Simulation summary

formula & space group & case & theory & remark & result \\
\hline
the reaction Co(iPr-dad)2* → Co(CH3CH(CH3)NCHCNCH(CH3)CH3)(iPr-dad)* + H* on Co/Si-terminated CoSi(100) precovered with 20.5 Co per nm² & - & 1.56 nm² cell, iPr-dad: 1,4-diisopropyl-1,4-diazabutadiene & harmonic transition-state theory on rev-vdW-DF2 & this method missed its lab check on clean surfaces' barriers; the surface itself rearranges; DFT didn't follow the whole path; may be too fast, as any rise to the separated fragments isn't counted & log10 of the rate constant of the forward reaction in s⁻¹ at 200 °C 7.0; log10 of the rate constant of the forward reaction in s⁻¹ at 300 °C 8.0; log10 of the rate constant of the forward reaction in s⁻¹ at 400 °C 8.7 \\
isolated Sn adatom at a close-packed step edge of Ir(100) & - & - & RPBE & the same calculation in r2SCAN+rVV10 missed its lab check on barriers & terrace migration energy for hopping, upper terrace 0.638 eV; hop barrier for an adatom attached at the step's foot, moving along the step 0.483 eV; descent saddle-point energy for the hop mechanism, relative to the upper-edge adsorption site 0.899 eV; Ehrlich–Schwöbel barrier via hopping (saddle-point energy at the step minus that on the terrace) 0.279 eV \\
the reaction Ru(hfac)2(CO)2(g) + 11 Zn(C2H5)2(g) → Ru(s) + 11 Zn(g) + 25 C2H4(g) + 6 CO(g) + 12 HF(g) & - & hfac: hexafluoroacetylacetonate & RPBE//rev-vdW-DF2 & this method missed its lab check, putting depositions too far uphill & reaction energy from total electronic energies 16.76 eV; Gibbs free energy of reaction at 200 °C and 1 bar partial pressure of each gas -13.24 eV; Gibbs free energy of reaction at 300 °C and 1 bar partial pressure of each gas -19.02 eV; Gibbs free energy of reaction at 400 °C and 1 bar partial pressure of each gas -24.75 eV \\
alpha-quartz SiO2 & P3221 & Al on Si's site next to Sn on Si's site, charge +1, spin 1, about C1 symmetry, nucleus: Sn with 4 O at 1.87 to 2.05 Å, part of the defect, 2.05 Å from the atom with the most spin & PBEsol on HSE06 geometries & HSE06, which gave the structure, may spread the hole too far; the isotropic part lacks core polarization & isotropic ¹¹⁹Sn hyperfine coupling constant A$_{iso}$ 104 MHz; A$_{dip}$(¹¹⁹Sn) (A∥ = A$_{iso}$ + 2A_dip) 3.09 MHz \\
reactant complex (RC) for the ligand-exchange reaction NbI$_{5}$ + Al(C$_{2}$H$_{5}$)$_{3}$ → Nb(C$_{2}$H$_{5}$)I$_{4}$ + Al(C$_{2}$H$_{5}$)$_{2}$I in the gas phase & - & spin-zero state & ωB97M-V//ωB97X-D3(BJ) & not checked against measurements & 298 K enthalpy referenced to the isolated reactants -39.5 kJ mol⁻¹ \\
hexagonal La$_{2}$O$_{3}$(0001) surface, bare & - & etch step SOCl2(g) → Cl (on 2 La) + SOCl (on 1 La and 1 O), with the surface's La-O formed (SOCl2 breaking its S-Cl bond), A$_{cell}$ = 1.20 nm² & HSE06-D3(BJ)//r²SCAN+rVV10 & - & calculated pre-reaction bandgap of the thin slab with surface states 5.38 eV; HOMO level of the slab before the etch step (E$_{vac}$ = 0) -6.45 eV; lowest unoccupied orbital energy of the initial slab on the absolute vacuum scale -1.07 eV; calculated band gap of the thin slab with adsorbed products, including surface states 4.58 eV \\
a shorted capacitor of polar (Pca21) Hf0.5Zr0.5O2 (001) between Ni(111) electrodes & - & 8 cation planes thick, ordered alloy, fcc Ni strained to fit the film, abrupt single-domain model, polarization counted from cubic fluorite & LDA on r²SCAN+rVV10 geometries & the same calculation in HSE06 missed its lab check & E$_{C}$ − E$_{F}$ at the interface that the polarisation points away from 1.57 eV; electron barrier height for polarization directed toward the interface 2.23 eV; Schottky barrier for holes Φ$_{Bp}$ (P away from the contact) 2.43 eV; hole barrier Φ$_{h}$ at the interface with positive bound polarization charge 1.77 eV \\
gaseous Ti(OMe)3(OSiMe3) & - & name: trimethoxo(trimethylsiloxo)titanium & binary-encounter-Bethe (BEB) theory on Hartree-Fock orbitals with an ωB97M-V threshold & not checked against measurements & peak value of the total electron ionisation cross-section Q$_{ion}$ 28.7 Å²; electron kinetic energy at the ionisation cross-section peak (E$_{peak}$) 82 eV \\
clean Al(111) surface & - & C atom (in C5H5Ru; bonded to H, 2 C and Ru; one of 5 alike) of the adsorbed product of the step RuCp2 → Ru(C5H5)* + C5H5*, adsorption density 0.91 nm⁻² & r²SCAN+rVV10 & the product may have lower forms & bond distance R(C–H) 1.08 Å; shortest C-C bond distance 1.42 Å; largest bond length d(C–C) 1.43 Å; bond distance R(C–Ru) 2.26 Å; height above the topmost non-hydrogen atom of the adsorbate-free surface 3.4 Å \\
4H-silicon carbide & P6$_{3}$mc & pair made of nitrogen at the carbon position and nitrogen at the carbon position, 4H stacking, Q = 0 e, at C positions with 4-fold (1.89 Å) and 4-fold (1.88–1.90 Å) Si coordination & r²SCAN & such values missed their lab check & initial-state C 1s core-level binding-energy shift relative to the perfect crystal, averaged over 2 atoms 2.5 Å from the defect center 0.18 eV; initial-state C 1s core-level binding-energy shift relative to the perfect crystal, averaged over 2 atoms 3.9 Å from the defect center -0.03 eV; initial-state C 1s core-level binding-energy shift relative to the perfect crystal, averaged over 2 atoms 4.1 Å from the defect center 0.10 eV; C 1s binding energy shift relative to defect-free bulk in the initial-state approximation (single atom 4.3 Å from the defect centre) -0.19 eV; C 1s binding energy shift relative to defect-free bulk in the initial-state approximation (single atom 4.4 Å from the defect centre) 0.04 eV \\
the reaction TiCpCl3* → TiCl3* + (Cp)* on Al-terminated γ-TiAl(110) precovered with 7.3 CH3 per nm² & - & 1.37 nm² cell & optB88-vdW//rev-vdW-DF2 & the same calculation in rev-vdW-DF2 missed its lab check on clean surfaces' barriers; the surface itself rearranges; the layer rearranges into a lower form than its reference; the saddle has no imaginary mode on a rigid slab; the program warned about an electronic state; counts from the reactant's rearranged layer; a lower path may have been missed; DFT didn't follow the whole path & forward barrier E$_{a}$,fwd, referenced to the adsorbed reactant 1.74 eV \\
S-covered Au(100) at a coverage of 17.8 S atoms/nm², starting from the clean surface & - & reaction 1/2 S2(g) → S(surface), 1.34 nm² slab cell & r²SCAN+rVV10 & this method missed its lab check; a rebuilt layer, which a real surface needn't reach & avg. reaction energy, zero to current coverage -0.86 eV; average reaction energy from 11.9 per nm² to this coverage -0.71 eV \\
SiBCN (amorphous, 8 at% H, model formula Si$_{28}$B$_{24}$N$_{54}$C$_{8}$H$_{10}$) & - & reaction Si-N + CH3OH → Si-OCH3 + H-N of one molecule with one Si-N bond, attack on the Si of one SiN4 unit, at a 1.84 Å bond selected for a low-lying TS and product, leaving N shared by 3 Si at 108° and 129° to that bond & transition-state theory on r²SCAN+rVV10 & not checked against measurements; the glass is a bond-switching model; this glass's gap and easiest reactions may be those of defects; may be several orders of magnitude too high; no tunnelling or back reaction & lg k at 25 °C (rate constant k in s⁻¹, reactant molecule already beside the bond) 5.9; log₁₀ k$_{eff}$ (effective rate per bond in s⁻¹, equilibrium with 1 bar gas, 25 °C) 5.9 \\
the aqueous oxidation of the Ga-As bond of Ga(OH)2(H2O)-AsH2 (a cluster model of GaAs) by H2O2 & - & 1 further explicit water, etchant at 1 mol/L, multistep oxidation & PBE0-D3(BJ)/SMD//B3LYP-D4 & this method missed its lab check; includes the metal's uptake of water; the metal may hold too few waters & Gibbs energy of the first transition state relative to the separated reactants (Ga-O forms and Ga-O breaks, 25 °C) 36.9 kJ/mol; Gibbs free energy of the first intermediate (bond intact, new non-water ligand on the metal) relative to the separated reactants at 25 °C 18.4 kJ mol⁻¹; relative Gibbs energy of TS2 (3 H transfers, 25 °C, separated reactants = 0) 71.4 kJ mol⁻¹; Gibbs free energy change at 25 °C from the separated reactants to the second intermediate, with the bond intact and a new non-water ligand on the metal center 35.0 kJ mol⁻¹; Gibbs energy of the third transition state relative to the separated reactants (As-O forming, Ga-As breaking, O-O breaking and H transfer, 25 °C) 97.3 kJ mol⁻¹ \\
amorphous phase of In-Ga-Zn-O with 2:1:3 cation stoichiometry & - & O atom (bonded to 1 In, 1 Ga and 1 Zn; 3.40 Å from the defect) at interstitial H (charge +1; as a hydroxyl; nearest metals In at 2.6 Å, Ga at 2.6 Å, In at 2.7 Å, In at 3.1 Å and In at 3.2 Å) & r²SCAN & such values missed their lab check; a learned potential made the glass; includes a lasting rearrangement of the glass & oxygen-17 quadrupolar coupling C_Q 5.27 MHz; EFG asymmetry parameter η 0.29 \\
chlorine interstitial in low-density a-InGaZnO$_{4}$ with a density of 5.24 g cm⁻³ & - & site average & HISS & a learned potential made the glass; not checked against measurements; a lower hop is often missed; one hop doesn't show how mobile it is & minimum E$_{a}$ for a single Cl hop (q = -1) 0.69 eV \\
gaseous Ge(vinyl)2 & - & name: divinylgermanium & binary-encounter-Bethe (BEB) theory on G0W0 levels//ωB97X-D3(BJ) & this method missed its lab check & peak value of the total electron ionisation cross-section Q$_{ion}$ 14.7 Å² \\
β-gallium(III) oxide & C2/m & beryllium at the gallium position, Ga sublattice position coordinated by 4 O atoms, mean separation 1.84 Å, total spin magnetization 1 μB (charge state 0), 0 μB (charge state -1) & HSE06 + one-dimensional multiphonon theory & the carrier changes its orbital on the way; the host also self-traps holes; from an extrapolated curve; near or past the s-wave limit, so it only shows fast capture; such values missed their lab check badly, and real capture can be far faster & σ$_{p}$(T = 300 K) for direct multiphonon capture of a hole at a defect of charge -1 2e-12 cm²; σ$_{p}$(T = 150 K) for direct multiphonon capture of a hole at a defect of charge -1 4.6e-12 cm²; σ$_{p}$(T = 450 K) for direct multiphonon capture of a hole at a defect of charge -1 1.2e-12 cm²; hole capture coefficient C$_{p}$ at 300 K by direct multiphonon capture, initial charge state -1 1.2e-05 cm³/s; local Arrhenius activation energy of the cross-section for capturing a hole at charge -1, near 300 K -0.03 eV \\
Ir in place of one Si atom 4.4 Å below the Si-terminated tetragonal WSi2(112) surface & - & - & BEEF-vdW on rescaled rev-vdW-DF2 geometries & the same calculation in rev-vdW-DF2 missed its lab check on pure metals & substitutional energy of Ir at the Si site (μ_Ir and μ_Si from the pure solids) 2.30 eV \\
scandium-doped wurtzite ZnO (8.33% of the cation sites) with 4.17% compensating cation vacancies & - & zero external stress, single Zn$_{42}$Sc$_{4}$O$_{48}$ SQS cell, concerted ferroelectric switching via layered hexagonal geometry & r²SCAN+rVV10 & not checked against measurements & polarization switching barrier 54.1 meV per formula unit; energy of the switched state relative to the initial state, with the dopant sites unchanged -3.6 meV per formula unit \\
rutile tin dioxide & P4$_{2}$/mnm & chromium at the tin position, charge +2, spin 1, about C2v symmetry, nucleus: Cr with 6 O at 1.67 to 2.26 Å, part of the defect and with the most spin & DD-PBE0 on HSE06 geometries & - & atomic spin population (Voronoi partitioning) 1.179 electrons \\
amorphous In-Ga-Zn oxide (In:Ga:Zn = 3:2:1) & - & O atom (bonded to 3 In and 1 Ga; 3.55 Å from the defect) at an O vacancy with two H 2.1 and 4.1 Å away (charge +2; as one H on metal and a hydroxyl; the missing O was bonded to 1 In and 2 Ga; the metals nearest to the vacant site are Ga at 2.4 Å, In at 2.5 Å, Ga at 2.6 Å, In at 3.2 Å and In at 3.3 Å) & r²SCAN & such values missed their lab check; a learned potential made the glass & oxygen-17 quadrupolar coupling C_Q 2.90 MHz; EFG asymmetry parameter η 0.41 \\
gas-phase protolysis WH2Cp2 + HBr → WHCp2Br + H2 & - & - & PBE0-D3(BJ)//ωB97X-D3(BJ) & the same calculation in ωB97M-V missed its lab check on activation energies & enthalpy barrier at 298 K with respect to the free reactants on the singlet potential energy surface 89.9 kJ mol⁻¹ \\
cobalt & P6$_{3}$/mmc & decohesion between adjacent (11$\bar{2}$0) planes, bulk interplanar distance at the cut d = 1.23 Å & GGA-PBEsol & - & unrelaxed E$_{sep}$ (opening δ = 1.05 Å) 3.182 J m⁻²; unrelaxed E$_{sep}$ (opening δ = 1.4 Å) 4.079 J m⁻²; unrelaxed E$_{sep}$ (opening δ = 1.9 Å) 4.977 J m⁻²; unrelaxed E$_{sep}$ (opening δ = 2.6 Å) 5.664 J m⁻²; unrelaxed E$_{sep}$ (opening δ = 3.6 Å) 6.005 J m⁻²; unrelaxed cleavage energy at full separation 6.089 J m⁻² \\